Crystal, Space group, Case, Theory, Remark, Result
gas-phase reaction Ba(NEt2)2 → Ba(NEt2) + NEt2, -, -, a collision-limit estimate on PBE0-D3(BJ), not checked against measurements, "log10 k∞ (s⁻¹), upper bound, 200 °C -8.4; log10 k∞ (s⁻¹), upper bound, 300 °C -3.5; log10 k∞ (s⁻¹), upper bound, 400 °C -0.1"
c-boron nitride, -, "V(B), charge 0, spin 3/2, about Td symmetry, nucleus: N with 3 B at 1.52 Å, with the most spin, mean of 4 alike", PBEsol on HSE06 geometries, -, isotropic hyperfine parameter A_iso of ¹⁴N 12.9 MHz; dipolar hyperfine coupling T of ¹⁴N (A∥ = A_iso + 2T) 9.24 MHz; e²Qq/h (¹⁴N) 1.52 MHz; net spin within the atom's Voronoi cell 0.537 electrons
tetragonal (P42/nmc) ZrO2 with uncompensated O vacancies on 3.12% of the O sites, -, "clamping: polar-phase (001) plane at 0% biaxial strain, orientation: lowest in energy for this phase, cell: Zr32O62", r²SCAN+rVV10, not checked against measurements, pseudocubic short-axis length 5.063 Å; middle pseudocubic lattice parameter 5.069 Å; largest pseudocubic lattice parameter 5.269 Å
bare W(110), -, "reaction Hf(NMe2)4 → C8H23HfN4* + H* (by C-H scission; Hf(NMe2)4 = tetrakis(dimethylamido)hafnium) at a full inhibitor layer of ethanethiol (bound by EtSH → C2H5S* + ½ H2; 6.1 per nm²), 1.48 nm² cell", r²SCAN+rVV10, "the inhibitors move aside, over an unknown barrier", reacting C-H distance at the transition state 1.92 Å; reacting H-W distance at the transition state 2.07 Å; reacting C-W distance at the transition state 3.01 Å
the reaction CH2CHO* → CH2CH* + O* on Mo(110), -, -, r²SCAN+rVV10//rev-vdW-DF2, not checked against measurements, reaction energy at infinite separation of the adsorbed species -1.77 eV
the gas-phase ion-pair formation e⁻ + MoO2Cl(NH2) → MoOCl(NH2)⁺ + O⁻ + e⁻, -, -, CCSD(T)//ωB97X-D3(BJ), not checked against measurements; some of this molecule's thresholds have a large triples correction, thermochemical reaction threshold ΔE(0 K) 13.15 eV
gas-phase dissociative ionization e⁻ + CF3C≡CH → CF3CC⁺ (rearranged) + H + 2 e⁻, -, "parent molecule: 3,3,3-trifluoropropyne", B2GP-PLYP-D3(BJ)//ωB97X-D3(BJ), this method's mean absolute error is over its lab check's limit, thermochemical reaction threshold ΔE(0 K) 15.89 eV
lutetium rhenium carbide (Lu2ReC2), #62, "r²SCAN meta-GGA geometry, axes labelled c, a, b from longest to shortest", PBEsol + Boltzmann transport with a constant mean free path, not checked against measurements, "transverse orbital magnetoresistance ratio averaged over three axes for field times mean free path of 100 T nm 1.7 %; transverse orbital magnetoresistance ratio averaged over three axes for field times mean free path of 1000 T nm 40 %; longitudinal orbital MR ratio [ρ(B) − ρ(0)]/ρ(0) at Bℓ = 100 T nm, three-axis mean 0.90 %; longitudinal orbital MR ratio [ρ(B) − ρ(0)]/ρ(0) at Bℓ = 1000 T nm, three-axis mean 21 %"
InGaZnO4, P2/m, "Zn on Ga's site, with its cations ordered, in its lowest form at each charge", HSE, not checked against measurements, "ΔE^f (q = -1, EF = Ev, hydrostatic, ΔV/V0 = -1.5%) 30 meV; ΔE^f (q = -1, EF = Ev, hydrostatic, ΔV/V0 = +1.5%) -33 meV; change in defect formation energy at -2% biaxial strain in the (001) plane for charge state -1, with the Fermi level at the VBM 180 meV; change in defect formation energy at +2% biaxial strain in the (001) plane for charge state -1, with the Fermi level at the VBM -168 meV; strain-induced shift in formation energy for charge state q = -1 with EF at the valence band maximum, uniaxial stress along [100], ε = -1% 11 meV; strain-induced shift in formation energy for charge state q = -1 with EF at the valence band maximum, uniaxial stress along [100], ε = +1% -11 meV"
N_O in amorphous In-Zn oxide (In:Zn = 5:1), -, "O site, first shell in the undefected cell: 2 Zn at 1.97, 2.01 Å + 2 In at 2.16, 2.18 Å", DD-PBE0, "a learned potential made the glass; not checked against measurements, and a related check on crystals missed; a single hole may be bound too weakly; one site in one model", effective correlation energy U -0.44 eV
gaseous TaClBr3, -, name: tribromochlorotantalum, ωB97M-V without VV10//ωB97X-D3(BJ), not checked against measurements, mean static electronic polarizability volume α′ 18.4 Å³
Cu segregant at the N-terminated Mo(110)/TiN(111) coincidence interface, -, "area per solute 0.98 nm², supercell with 14:13 surface cells, rotation angle 0.8°, in-plane strains in TiN of 0.2% and -2.7%", r²SCAN, "not checked against measurements; an idealized interface, with no sites tried inside the TiN; the fracture surfaces are metastable", "E_seg,FS (solute, bulk Mo substitutional site to Mo fracture surface, negative if bound) -1.50 eV"